Calculated properties

At the DFT-LDA level, the neutral point defect V_Se (next to 3 Bi and 3 Sb) in a sheet of BiSbSe3 (35-atom cell) shows an ionization potential of 5.23 eV.

According to HSE, the neutral point defect V_S (next to 2 Hf and 1 Sn) in a sheet of Hf3SnSe2S6 (36-atom cell) (remark: doubtful) has an ionization potential of 6.27 eV.

According to GGA-PBEsol, a (11-20)-oriented ordered Sn0.5Ge0.25Si0.25 surface (R3m) (4.3 Å film, hydrogen-capped) has an ionization potential of 5.00 eV.

According to GGA-PBE, a (100)-oriented ordered Ge0.2Si0.8 surface (C2/m) (11.3 Å film, hydrogen-capped) has an ionization potential of 4.79 eV.